Computed values

Q: What does r²SCAN give for Ba1 In1 Rh2 (P63/mmc)?
A: The unit cell dimension a is 4.640 Å, the unit-cell edge length c is 11.11 Å, the crystal density is 7.341 g/cc, the mean distance to the closest neighbouring atom is 2.760 Å and the minimum nearest-neighbour distance is 2.687 Å.

Task: estimate the r²SCAN result for the point defect N_P (site 3 of 3) in As1 Ga8 P6 Sb1 (Amm2) (with 5.56% nitrogen).
Answer: unit cell dimension a 7.807 Å, b 7.818 Å, unit-cell edge length c 11.05 Å, average distance from the dopant site to its 4 nearest neighbors 2.068 Å and relative variation of the volume per atom -2.093 %